First-principles data

gas-phase ion-pair formation e⁻ + Al(vinyl)2 → Al(vinyl)⁺ + C2H3⁻ + e⁻ / CCSD(T)//ωB97X-D3(BJ) (remark: not checked against measurements) / thermochemical threshold Eth(0 K): 9.45 eV
the gas-phase dissociative electron attachment e⁻ + Nb(NH2)3 → Nb(NH2)2 + NH2⁻ / PBE0-D3(BJ)//ωB97X-D3(BJ) (remark: not checked against measurements) / thermochemical threshold Eth(0 K): 3.27 eV
gas-phase dissociative ionization e⁻ + AlMe3(NH3) → AlMe3⁺ + NH3 + 2 e⁻ / PBE0-D3(BJ)//ωB97X-D3(BJ) (remark: not checked against measurements) / thermochemical threshold Eth(0 K): 9.74 eV
gas-phase dissociative ionization e⁻ + HfCpMe2 → HfMe2 + Cp⁺ + 2 e⁻ / B2GP-PLYP-D3(BJ)//ωB97X-D3(BJ) (remark: not checked against measurements; the spin-orbit correction may lower a closed shell slightly too much) / thermochemical threshold Eth(0 K): 12.76 eV
F⁻ + CFCl2⁺ ion-pair channel of gas-phase CF2Cl2 under electron impact / r²SCAN-D4//ωB97X-D3(BJ) (remark: not checked against measurements) / thermochemical threshold Eth(0 K): 9.69 eV
the gas-phase ion-pair formation e⁻ + TaCl4(OAc) → TaCl4⁺ + OAc⁻ + e⁻ / ωB97M-V//ωB97X-D3(BJ) (remark: not checked against measurements) / thermochemical threshold Eth(0 K): 8.34 eV
the gas-phase dissociative electron attachment e⁻ + HMe-amd → CH3NCCH3⁻ + NHMe, parent molecule: N,N'-dimethylacetamidine / ωB97M-V//ωB97X-D3(BJ) (remark: not checked against measurements) / thermochemical threshold Eth(0 K): 3.30 eV
Cl⁺ fragment ion production via e⁻ + BCl2Br → BClBr + Cl⁺ + 2e⁻ in the gas phase / PBE0-D3(BJ)//ωB97X-D3(BJ) (remark: not checked against measurements) / thermochemical threshold Eth(0 K): 17.96 eV
gas-phase dissociative ionization e⁻ + GaCl(NEtMe) → Ga(NEtMe)⁺ + Cl + 2 e⁻ / r²SCAN-D4//ωB97X-D3(BJ) (remark: not checked against measurements) / thermochemical threshold Eth(0 K): 9.91 eV
gas-phase dissociative ionization e⁻ + GeCl2(NEt2) → GeCl2⁺ + NEt2 + 2 e⁻ / B2GP-PLYP-D3(BJ)//ωB97X-D3(BJ) (remark: not checked against measurements) / thermochemical threshold Eth(0 K): 11.40 eV
ionizing electron–Zr(NH2)4 collision in the gas phase that yields the Zr(NH2)3 cation, a neutral NH2 fragment and 2 free electrons / r²SCAN-D4//ωB97X-D3(BJ) (remark: not checked against measurements) / thermochemical threshold Eth(0 K): 9.76 eV
gas-phase dissociative electron attachment e⁻ + Ta(NtBu)H → TaH + NtBu⁻ / ωB97M-V//ωB97X-D3(BJ) (remark: not checked against measurements; a ground state's spin is unsure; spin-contaminated; lacks the spin-orbit correction) / thermochemical threshold Eth(0 K): 5.69 eV
e + AsO2F → O + AsOF+ + 2e (dissociative ionization, gas phase) / B2GP-PLYP-D3(BJ)//ωB97X-D3(BJ) (remark: not checked against measurements) / thermochemical threshold Eth(0 K): 14.02 eV
gas-phase dissociative ionization e⁻ + LaCl2(NMe2) → LaCl2 + NMe2⁺ + 2 e⁻ / r²SCAN-D4//ωB97X-D3(BJ) (remark: not checked against measurements; a ground state's spin is unsure; the ion is taken intact, though it has a lower isomer) / thermochemical threshold Eth(0 K): 12.09 eV
the gas-phase dissociative ionization e⁻ + EtOH → CH2CH2OH + H⁺ + 2 e⁻, parent molecule: ethanol / B2GP-PLYP-D3(BJ)//ωB97X-D3(BJ) (remark: this method's mean absolute error is over its lab check's limit) / thermochemical threshold Eth(0 K): 17.81 eV
gas-phase dissociative ionization e⁻ + SiMeEt → SiEt⁺ + CH3 + 2 e⁻ / ωB97M-V//ωB97X-D3(BJ) (remark: not checked against measurements) / thermochemical threshold Eth(0 K): 9.81 eV